DFT results

Q: What does r2SCAN+D3(BJ) give for the (110) surface of Cu2AlTeSe2 (Cmc21) (11.9 Å film)?
A: The work function is 5.41 eV.

Task: estimate the HSE06 result for a (10-10)-oriented film of Y3PSe2 (about 14 Å thick ({211} on the underlying cubic axes)).
Answer: work function 3.39 eV

Q: What does r²SCAN give for the (11-20) HfZrCTe surface (P-3m1) (3.5 Å film)?
A: The work function is 3.90 eV.

Task: estimate the PBEsol result for the (11-20) V2NAs surface (P63/mmc) (4.6 Å film).
Answer: work function 4.42 eV

Q: What does r²SCAN give for the (0 0 1) MgRuO4 surface (P21/c) (10.0 Å film)?
A: The work function is 5.57 eV.

Q: What does r²SCAN give for the (101) surface of HfCoGe2 (P4/nmm) (10.4 Å film)?
A: The work function is 4.85 eV.

Task: estimate the LDA result for the (0001) BaMg3 surface (P63/mmc) (8.1 Å film).
Answer: work function 2.78 eV

Q: What does HSE06 give for a (0001)-oriented film of AuCu2Sn4 (about 9 Å thick (on the ordered crystal's own axes)) (remark: doubtful)?
A: The work function is 4.42 eV.

Q: What does HSE06 give for the (1 0 1) Ir4CoAl5 surface (P4/mmm) (11.6 Å film) (remark: doubtful)?
A: The work function is 4.03 eV.

Q: What does HSE06 give for a (11-20)-oriented film of Ir2CoAl (about 8 Å thick) (remark: doubtful)?
A: The work function is 4.46 eV.

Q: What does LDA give for a 2D sheet of NbWTe4 (Cm) (2 layers)?
A: The work function is 5.27 eV.

Task: estimate the HSE06 result for the (10-11) surface of Pt3Pd2Zn4 (P-3m1) (10.1 Å film).
Answer: work function 4.37 eV

Q: What does BEEF-vdW give for the (100) surface of AgSn5Sb4 (I4/mmm) (12.0 Å film)?
A: The work function is 4.63 eV.

Q: What does PBEsol give for a (110) film of NiAl5 (about 8 Å thick, with Ti for the outermost Al)?
A: The work function is 4.25 eV.

Task: estimate the TASK result for the (10-10) TiPt2Ga surface (P63/mmc) (10.9 Å film).
Answer: work function 3.87 eV

Task: estimate the WC result for the (11-20) BaSrPd2P2 surface (P-3m1) (4.1 Å film).
Answer: work function 2.05 eV

Q: What does HISS give for the (0 0 1) BaPt4B4 surface (I4/m) (5.3 Å film)?
A: The work function is 4.14 eV.

Task: estimate the r2SCAN+SOC result for the (1 1 0) Au4CuGa2 surface (Pbam) (10.9 Å film).
Answer: work function 4.87 eV

Q: What does PBEsol give for the (110) surface of Hf4IrAu (P4/mmm) (6.8 Å film)?
A: The work function is 3.95 eV.

Q: What does PBEsol give for the (1 0 0) Fe2TlSe2 surface (I4/mmm) (5.4 Å film)?
A: The work function is 4.37 eV.

Task: estimate the PBEsol result for the (1 0 0) ordered GaP0.75Sb0.25 surface (I-42m) (5.6 Å film) (remark: doubtful: the cells may differ in a second way, such as a distortion that only some of them made, so their differences needn't come from the stated change).
Answer: work function 4.91 eV

Task: estimate the TASK result for the (1 1 0) NbW2Mo surface (F-43m) (4.5 Å film).
Answer: work function 4.01 eV

Q: What does HSE06 give for the (001) surface of Al5S8 (F-43m) (14.7 Å film)?
A: The work function is 6.25 eV.

Q: What does LDA give for the (1 1 0) Ta2Ru3 surface (I4/mmm) (8.9 Å film)?
A: The work function is 4.52 eV.

Q: What does MS-PBEl give for the (10-11) surface of Pt2Ag3 (R-3m) (4.8 Å film)?
A: The work function is 4.88 eV.

Task: estimate the r²SCAN result for the (0 1 0) NbWAl6 surface (C2/m) (5.8 Å film).
Answer: work function 4.37 eV

Q: What does HSE12s give for the (1 1 0) Fe2Co surface (I4/mmm) (9.9 Å film) (remark: doubtful: the cells may be in different spin or electronic states, so their differences needn't come from the stated change)?
A: The work function is 4.46 eV.

Task: estimate the r²SCAN result for the (1 1 0) V4CrMn3 surface (P4/mmm) (6.0 Å film) (remark: doubtful).
Answer: work function 4.77 eV

Task: estimate the PBEsol result for a (100)-oriented film of Co3PtPd2 (about 11 Å thick (on the ordered crystal's own axes), with Ni for the outermost Pd).
Answer: work function 4.73 eV

Task: estimate the N12 result for a (110)-oriented film of BaSr2Zn (about 8 Å thick (on the ordered crystal's own axes), with La for the outermost Ba).
Answer: work function 2.48 eV

Q: What does HSE12 give for the (1 0 0) Pd3Bi surface (Pmma) (7.0 Å film)?
A: The work function is 4.63 eV.

Task: estimate the HSE06 result for the (1 0 0) CaLa5Au6 surface (Immm) (7.9 Å film).
Answer: work function 2.83 eV